When PtNiMo2Ti8 [I4/mmm, No. 139] is calculated with LDA (remark: doubtful: it includes the strain energy of another functional's geometry), the formation energy from the elements is -0.3 eV atom⁻¹.

When Mo3WO12 [P1] is calculated with LDA, the formation energy from the elements is -2.4 eV atom⁻¹.

We ran N12 on Cu2ZnGeS3Te [Cm] and found that its formation energy from the elements is -0.3 eV atom⁻¹.

When Sc3YO6 [R-3, No. 148] is calculated with r2SCAN+D3(BJ)-ATM, the formation energy from the elements is -3.8 eV atom⁻¹.

We ran HSE06 on AlInPt2Ag4 [P-6m2, No. 187] and found that its formation energy from the elements is -0.3 eV atom⁻¹.

We ran PBEsol on ZnK2O2 [I4/mmm, No. 139] and found that its formation energy from the elements is -1.3 eV atom⁻¹.

We ran OFR2 on Cd2SrRb2O4 [C2/m, No. 12] and found that its formation energy from the elements is -1.5 eV atom⁻¹.

We ran HSE06 on Y3SeS2 [P-3m1] and found that its formation energy from the elements is -2.1 eV atom⁻¹.